{"compound": "wurtzite BeO", "system": "Na_i, growth conditions chosen to minimise the dopant's formation energy, Na chemical potential 0 eV referenced to the element", "method": "r²SCAN with HSE06 band edges", "remark": "a lower state may be missing; not checked against measurements", "defect formation energy of the +1 charge state for EF at the valence band edge [eV]": 1.31, "ΔHf (EF = E_VBM + Eg/2) [eV]": 6.09}
{"compound": "periodic stack of TiO2 and ZrO2 (100) layers sharing one rutile lattice", "system": "3/3 cation-plane sequence, zero-stress P2 structure, undistorted rutile reference frame", "method": "PBEsol on r²SCAN+rVV10 geometries", "remark": "this method missed its lab check", "optical dielectric constant ε_opt (E ∥ a)": 5.84, "clamped-ion permittivity along the b axis": 5.95, "ε∞ along c": 6.28}
{"compound": "gas-phase reaction Mg(NCO)2 → Mg(NCO) + NCO", "method": "CCSD(T)//PBE0-D3(BJ)", "remark": "not checked against measurements", "BDE at 298 K [kJ mol⁻¹]": 461.5}
{"compound": "the aqueous reaction H2O + SiH(OH)2(SiH3) → SiH(OH)3 + SiH4", "system": "undissociated molecules at 1 mol/L in pure water, no explicit solvent", "method": "r²SCAN-D4/SMD//B3LYP-D4", "remark": "checked against only a few measurements", "ΔG at 25 °C [kJ mol⁻¹]": -127.3}
{"compound": "clean α-Al2O3(0001) surface", "system": "C atom (in CHO2; bonded to H and 2 O) of reacted HCOOH (split into CHO2 (on Al) and H (on O)), adsorbed at an areal density of 0.73/nm²", "method": "r²SCAN ΔSCF on r²SCAN+rVV10 geometries", "remark": "other products may be lower; less sure, as electrons probably drifted into a level that the hole pulls down", "BE(C 1s) relative to E_vac of the surface prior to adsorption (single-line experimental calibration) [eV]": 293.47}
{"compound": "amorphous InGaZnO4 of low density (5.53 g/cm³)", "system": "In atom (neighbours O at 2.06, 2.10, 2.10, 2.14, 2.20 and 2.56 Å; nearest metal Ga at 3.10 Å; 2.64 Å from the defect) at interstitial H (charge +1; as a hydroxyl; nearest metals In at 2.6 Å, In at 2.6 Å, Ga at 2.8 Å, Zn at 3.1 Å and In at 3.1 Å)", "method": "LAK on r²SCAN geometries", "remark": "such values missed their lab check, which had only other elements; a learned potential made the glass; includes a lasting rearrangement of the glass", "¹¹⁵In C_Q [MHz]": 273, "ηQ": 0.12}
{"compound": "gas-phase dissociative ionization e⁻ + NiF(dmap) → Ni(dmap) + F⁺ + 2 e⁻", "system": "dmap: 1-dimethylamino-2-propoxo", "method": "ωB97M-V//ωB97X-D3(BJ)", "remark": "not checked against measurements", "thermochemical reaction threshold ΔE(0 K) [eV]": 22.71}
{"compound": "V_O+2H complex in a-InGaO (In:Ga = 2:1)", "system": "averaged over sites", "method": "DD-PBE0 + transition-state theory with r²SCAN prefactors", "remark": "a learned potential made the glass; not checked against measurements; in r2SCAN it would probably ionise first at most sites", "log10 of the jump rate in Hz at 100 °C, lowest-barrier H hop between metal neighbours, charge state 0": 0.8, "log10 of the jump rate in Hz at 250 °C, lowest-barrier H hop between metal neighbours, charge state 0": 4.3, "log10 of the jump rate in Hz at 400 °C, lowest-barrier H hop between metal neighbours, charge state 0": 6.3}
{"compound": "unsupported (0001) nanosheet of 4 cation layers taken from the wurtzite polymorph of AlN (P6_3mc)", "system": "2×2 cell, with 1 × (N³⁻ added on the positive face and N³⁻ taken off on the negative face) per 33 Å² cell", "method": "LDA on r²SCAN+rVV10 geometries", "remark": "not checked against measurements; unsure, as the film's gap is nearly or fully closed in r2SCAN+rVV10", "surface energy σ (mean of both faces) [J m-2]": 3.35, "ΔE vs. bulk WZ (P63mc) [meV per cation]": 872.3, "vacuum level difference between the polar faces (positive minus negative) [eV]": -0.08}
{"compound": "one Si atom adsorbed on bare NiSi(010) (Pnma, b < a and b < c)", "method": "r²SCAN+rVV10", "remark": "this method missed its lab check on barriers; the thin slab distorts; the surface is metastable, as it has a lower form", "Ea for hopping along the fast-diffusion direction [eV]": 1.050, "hopping diffusion barrier E_hop along the next-easiest direction after the easiest [eV]": 1.342}
{"compound": "MoO2Br2 + H → MoO2Br + HBr reaction with all species adsorbed on Mo(110)", "method": "harmonic transition-state theory on r²SCAN+rVV10//rev-vdW-DF2", "remark": "the same calculation in rev-vdW-DF2 missed its lab check on barriers; only an estimate, as no saddle converged", "log10 of the forward rate constant in s⁻¹ at 200 °C, per site at unit coverages": -13.0, "log10 of the forward rate constant in s⁻¹ at 300 °C, per site at unit coverages": -8.2, "log10 of the forward rate constant in s⁻¹ at 400 °C, per site at unit coverages": -4.8}
{"compound": "orthorhombic PtTaTe5", "space_group": "Cmcm", "system": "relaxed using the r2SCAN functional, a the shortest axis and c the longest", "method": "r²SCAN+SOC", "remark": "without dispersion, so weakly bound layers or chains may lie too far apart", "Fermi velocity averaged over the Fermi surface [×10⁵ m/s]": 6.30}
{"compound": "layered hexagonal (held flat) GaN with Mg on 33.3% of the cation sites and Nb on 16.7% of the cation sites", "system": "stress-free, one quasi-random Ga24Mg16Nb8N48 cell", "method": "HSE06 on r²SCAN+rVV10 geometries", "remark": "this method missed its lab check", "calculated band gap (counting any defect levels) [eV]": 2.17}
{"compound": "isolated neutral Mo–Ir atom pair", "system": "lowest-energy state found, classical scattering from the repulsive branch, as a function of c.m. collision energy", "method": "scalar-relativistic r²SCAN", "remark": "not checked against measurements", "momentum transfer cross-section σmt at a collision energy of 100 eV [Å²]": 4.82, "momentum transfer cross-section σmt at a collision energy of 300 eV [Å²]": 3.29, "momentum transfer cross-section σmt at a collision energy of 1000 eV [Å²]": 1.97, "momentum transfer cross-section σmt at a collision energy of 3000 eV [Å²]": 1.11}
{"compound": "the aqueous equilibrium [Sn(H2O)5]²⁺ ⇌ [Sn(OH)(H2O)3]⁺ + H2O + H⁺", "method": "ωB97M-V/C-PCM//B3LYP-D4 with no outer waters and a literature proton hydration energy", "remark": "the same calculation in ωB97M-V/SMD missed its lab check", "acid ionization constant (pK_a) at 25 °C": -6.1}
{"compound": "IrO2", "space_group": "P42/mnm", "system": "H migration by the interstitial mechanism, no tunneling, in the slowest direction, within the (001) plane", "method": "r²SCAN + harmonic transition-state theory", "remark": "not checked against measurements", "log10 diffusivity (m²/s, T = 100 °C)": -29.3, "log10 diffusivity (m²/s, T = 400 °C)": -18.9, "log10 diffusivity (m²/s, T = 800 °C)": -14.1, "Arrhenius activation energy Ea of diffusion at 400 °C [eV]": 1.73, "base-10 logarithm of the Arrhenius prefactor for diffusion in m²/s at 400 °C": -6.0}
{"compound": "pristine Cu(100)", "system": "ordered monolayer of the thiol C8H18S (R-SH → RS* + ½ H2, R = octyl)", "method": "BEEF-vdW on rev-vdW-DF2 geometries", "remark": "not checked against measurements; without the metal adatoms that real thiolates bind; a small difference, which magnifies errors", "ΔE per added molecule (3.94 → 4.51 molecules/nm², ΔE < 0 favorable) [eV]": -1.4, "ΔE per added molecule (4.51 → 5.26 molecules/nm², ΔE < 0 favorable) [eV]": -0.4}
{"compound": "an O vacancy with added NH near the interface of amorphous HfO2 on amorphous In2O3", "system": "6.5 Å into the amorphous In2O3 from interface 1", "method": "HSE", "remark": "one site in one model; the passivant doesn't stay bonded at the defect; not checked against measurements", "energy released on binding a free NH radical (positive if bound), charge +1 throughout [eV]": 3.54}
{"compound": "cubic Ni3Si", "space_group": "Pm-3m", "system": "O_i", "method": "PBEsol + defect scattering theory", "remark": "not checked against measurements", "residual resistivity per atomic percent in the dilute limit [μΩ cm per at.%]": 49.2}
{"compound": "Sigma 17 (334)[1-10] symmetrical tilt GB in silicon with the diamond structure", "method": "r²SCAN", "remark": "not checked against measurements; may depend on the cell's size", "W_sep [J m-2]": 2.48}
{"compound": "solid Zr2(C8H13O3)2(OiPr)6 (C8H13O3 has SMILES CC([O-])=CC(=O)OC(C)(C)C)", "system": "P-1 phase, molecular solid, 2 formula units in each primitive cell", "method": "rev-vdW-DF2", "mean bond length ⟨d(Zr–O)⟩ [angstrom]": 2.107, "mean bridged Zr-Zr distance [Å]": 3.504, "minimum intermolecular C–H distance [angstrom]": 2.68, "minimum intermolecular O–H distance [angstrom]": 2.46, "shortest H···H contact between neighboring molecules [angstrom]": 2.22}
{"compound": "clean monoclinic ZrO2(-111) surface", "system": "C atom (bonded to 2 C and N) of intact adsorbed aniline, adsorbed at an areal density of 0.75/nm²", "method": "r²SCAN on r²SCAN+rVV10 geometries", "ground-state partial charge on C from Bader analysis [e]": 0.26, "Bader charge on core-ionised C, counting the hole's positive charge [e]": -0.88, "number of electrons gained by the adsorbate on core-hole formation from Bader analysis, which overestimates the charge transfer": 0.14}
{"compound": "cubic Y2O3", "space_group": "Ia-3", "system": "interstitial O next to interstitial O, charge -2, atom: O with 4 Y at 2.16 to 2.23 Å and 6 O at 2.61 to 2.70 Å, part of the defect", "method": "r²SCAN", "ground-state q_Bader(O) [e]": -1.40, "change in O Bader charge relative to the perfect crystal [e]": 0.07}
{"compound": "fluorinated (-111) facet of m-HfO2 carrying 18.3 F per square nanometre", "system": "reaction Hf(C2H5)2* + 2 F* → Hf vacancy + HfF2(C2H5)2(g) at a top Hf atom (originally bonded to already come out onto the surface, 6.3 Å from its site, and has 6 F), rebuilt surface structure, A_cell = 1.31 nm²", "method": "RPBE//r²SCAN+rVV10", "remark": "not checked against measurements; the surface has many rebuilt forms, and lower ones may exist; the surface is metastable, as it has a lower form", "E_des of the etch product [eV]": 0.64}